Computed values

We ran HSE06 on missing oxygen atom in amorphous Ga-Zn oxide with an Ga-to-Zn atomic ratio of 1:2 (average over 4 sites, each O site surrounded by 2 Ga + 1 Zn) (remark: a learned potential made the glass; probably too shallow; leaves out levels buried in the valence band) and found that its filled Kohn-Sham defect level relative to the conduction band minimum (charge 0) is -2.07 eV.